Calculated properties

With DFT-PBEsol, we obtain for S substituting for Br (next to 1 Pd) in Cs2PdHgBr6 [I4/mmm] (1 in 24) a substitution energy E_sub of 2.0 eV.
Calculations on AsLa2Te [R-3m, #166] with r²SCAN+SOC yield a N(E) within ~0.2 eV of EF of 0.440 states/eV per atom and an average vF of 5.395 10⁵ m/s.
Calculations on CaMg4NbO6 [C2/m] with WC yield a theoretical energy gap of 0.0 eV.
Calculations on Ca5Mg(110) surface [P4/mmm, #123] (5.6 Å film) with DFT-PBEsol (remark: doubtful) yield a N(E) within ~0.2 eV of EF of 1.184 states/eV per atom.
Calculations on Pt substituting for Cu (site 2 of 2) in Cu3SbSe4 [I-42m] (1 in 12) with DFT-PBEsol yield a N(E) within ~0.4 eV of EF of 0.438 states/eV per atom.
Calculations on a neutral fluorine interstitial in CuF6NiSr [C2, #5] (27-atom cell) with LC-ωPBE yield a theoretical E_gap (HOMO-LUMO) of 6.313 eV, a net spin magnetisation per cell of 10 μ_B and a largest atomic spin magnetic moment of 1.784 μ_B.
With DFT-HSE06, we obtain for Pd2RhV2(110) surface [I4/mmm, #139] (7.6 Å film) a theoretical energy gap of 0.0 eV.
With DFT-r2SCAN, we obtain for Ba3O2S3Si [Cmm2, #35] an electron band mass of 0.98 m0.
Calculations on Hg2InLiS4 [Pmn2_1, #31] with DFT-PBEsol yield an atomic volume of 24 Å³ per atom.
Calculations on tungsten replacing scandium in Ga3Ge2RuSc3 [P31m, #157] (1 in 9) with PET-OMat-S (machine-learned potential) yield a substitution energy E_sub of 3.3 eV.
Calculations on Ag3GaSr3Zn7 [P1, #1] (far pair) with DFT-r2SCAN yield a N(E) within ~0.4 eV of EF of 0.415 states/eV per atom.
With DFT-r2SCAN, we obtain for CuPt2S4 [P2/m, #10] a unit cell dimension a of 6.237 Å, a unit-cell edge length b of 6.924 Å and a lattice parameter c of 6.457 Å.
With DFT-PBEsol, we obtain for LiMgPdSn-type CoCrFeGe(110) surface (8.0 Å film) (remark: doubtful) a surface energy per unit area of 2.2 J/m².
Calculations on Ga2HfZr(110) surface [I4_1md, #109] (5.4 Å film) with DFT-PBEsol yield a mean nearest-neighbour (NN) spacing of 2.613 Å, a vertical distance between the film's topmost and bottommost nuclei of 3.636 Å and a shortest nearest-neighbor distance of 2.459 Å.
With DFT-PBEsol, we obtain for GdPtSi [I4_1md, #109] a unit cell dimension a of 4.091 Å, a lattice parameter c of 14.30 Å, a density of 10.56 g/cm3, a mean nearest-neighbour (NN) spacing of 2.615 Å and a shortest nearest-neighbor distance of 2.368 Å.
With DFT-r2SCAN, we obtain for Te substituting for Sb (site 3 of 3) in In4AlSb5 [I-4m2] (4% Te) a theoretical widest DOS gap near the Fermi level EF of 0.313 eV and a theoretical E_gap (HOMO-LUMO) of 0.000 eV.
With DFT (LDA), we obtain for Fe substituting for Mo (site 1 of 2) in WMoS3Se [Imm2] (1 in 4) a net spin magnetisation per cell of 1.999 μ_B and a largest atomic spin magnetic moment of 1.716 μ_B.
With PET-OMat-S (machine-learned potential), we obtain for indium replacing zinc (8-fold site) in AgAu5Zn4 [P4/mmm, #123] (1 in 16) a substitution energy E_sub of 0.4 eV.
With HISS, we obtain for Cl4Gd2S [C2/c, #15] a theoretical widest DOS gap near the Fermi level EF of 4.987 eV, a theoretical E_gap (HOMO-LUMO) of 4.987 eV and a largest atomic spin magnetic moment of 7.005 μ_B.
With r²SCAN+rVV10, we obtain for indium replacing niobium in monoclinic wolframite scandium niobate (1 in 4) a net spin magnetisation per cell of 2 μ_B and a largest atomic spin magnetic moment of 0.714 μ_B.
Calculations on hafnium replacing zirconium (15-fold site) in AlSZr3 [Cmcm, #63] (1 in 18) with DFT-r2SCAN yield a unit cell dimension a of 3.522 Å, a unit-cell edge length b of 12.12 Å, a lattice parameter c of 9.422 Å, an avg. dopant–NN distance (2 neighbors) of 2.535 Å and a per-atom volume change ΔV/V0 of -0.267 %.
With DFT-HSE06, we obtain for ZnSbTe2Cl [C2/m] an average distance from Zn to its 6 nearest neighbors of 2.755 Å.
Calculations on Sn substituting for Ga (site 2 of 3) in Sr2Ga3Al [P-6m2] (1 in 12) with DFT (LDA) (remark: doubtful: it includes the strain energy of another functional's geometry) yield a substitution energy E_sub of -0.3 eV.
With BEEF-vdW, we obtain for As substituting for O (next to 6 Sr) in BaSr3O4 [Pm-3m] (1 in 16) a net spin magnetisation per cell of 0.999 μ_B.
Calculations on titanium replacing arsenic in a sheet of AsInS3 (1 in 4) with DFT-HSE06 yield a substitution energy E_sub of -3.7 eV.
Calculations on Cu5Ga2In [I4/mmm, #139] with HISS yield a theoretical energy gap of 0.0 eV.
Calculations on a neutral Ag-on-In antisite in Mg9AgIn2 [P4/mmm] (48-atom cell) with DFT (LDA) yield a N(E) within ~0.4 eV of EF of 0.394 states/eV per atom.
With r²SCAN50, we obtain for Al2Ga3In2P7 [R3m, #160] a theoretical widest DOS gap near the Fermi level EF of 4.155 eV and a theoretical E_gap (HOMO-LUMO) of 4.155 eV.
With SOGGA, we obtain for AsCa4P3Pd4 [Fmm2, #42] (remark: doubtful: it includes the strain energy of another functional's geometry) an enthalpy of formation of -1.0 eV atom⁻¹.
Calculations on sulfur replacing selenium in BrCoSe [P-1, #2] (1 in 12) with PBEsol+DMFT yield a largest long-lived d-shell local moment in the paramagnetic state of 0.045 μ_B and a max. instantaneous d moment of 1.333 μ_B.
Calculations on C4CrMo3(100) surface [Imm2, #44] (4.3 Å film) with BLYP (remark: doubtful: it includes the strain energy of another functional's geometry) yield a surface energy per unit area of 2.8 J/m².
With DFT-r2SCAN, we obtain for GeSiW [Amm2, #38] a N(E) within ~0.4 eV of EF of 0.337 states/eV per atom.